{"formula": "delafossite LaCuO2", "sg": "R-3m, #166", "case": "Cu vacancy (VCu)", "xc": "r²SCAN with HSE06 band edges", "remark": "further charges may be stable", "emission width at 300 K (electron capture at charge 0) [eV]": 0.47}
{"formula": "Ca3Ga2Si3O12(110) surface", "sg": "Ia-3d, #230", "case": "terminated by a half-occupied layer of Ga2O2, with O, 2 O, CaSi, 2 O, CaSi, 2 O, CaSi, 2 O, O, Ga2O2 and O beneath", "xc": "r2SCAN meta-GGA", "surface energy [J/m²]": 1.67}